GGA-PBE gives the (010) surface of Ca2ZnSn (Amm2) (6.5 Å film) a surface energy of 0.67 J/m2. LDA gives a (11-20)-oriented surface of thallium indium disulfide-III (slab thickness = 7.7 Å) (remark: doubtful: it includes the strain energy of another functional's geometry) a surface energy of 0.53 J/m2. LDA gives a (001)-oriented surface of barium tellurite (P21/m) (slab thickness = 20.3 Å) (remark: doubtful: it includes the strain energy of another functional's geometry) a surface energy of 0.30 J/m2. PW91 predicts that the (100) surface of orthorhombic NiGe (Pnma) (5.3 Å film) (remark: doubtful: it includes the strain energy of another functional's geometry) has a surface energy of 1.49 J/m2. MEAM (force field) gives the (11-20) surface of CoPd (P-6m2) (5.3 Å film) a surface energy of 2.05 J/m2. GGA-PBEsol predicts that a (100)-oriented surface of molybdenum digermanide (Pnma) (slab thickness = 12.6 Å) has a surface energy of 2.03 J/m2. GGA-PBE gives a (010)-oriented surface of ordered TaW0.5Mo1.5 (Amm2) (slab thickness = 4.6 Å) a surface energy of 2.69 J/m2. GGA-PBEsol predicts that a (100)-oriented surface of IrPtSi2 (Pmn21) (slab thickness = 7.1 Å) has a surface energy of 2.19 J/m2. SevenNet-l3i5 (machine-learned potential) gives a (10-10)-oriented surface of delafossite copper indium oxide (R-3m) (slab thickness = 5.8 Å) a surface energy of 1.07 J/m2. GGA-PBE predicts that the (010) surface of diaspore (HAlO2) (Pnma) (4.3 Å film) (remark: doubtful: it includes the strain energy of another functional's geometry) has a surface energy of 1.53 J/m2. Experimentally, HAlO2 (boehmite, Cmcm) has a mean surface energy of 0.5 J/m². RPBE gives the (11-20) surface of TiMoC (P3m1) (7.5 Å film) (remark: doubtful: it includes the strain energy of another functional's geometry) a surface energy of 2.75 J/m2. MACE-MPA-0 (machine-learned potential) predicts that a (010)-oriented surface of lanthanum tantalate (P2/c) (slab thickness = 11.3 Å) has a surface energy of 0.58 J/m2.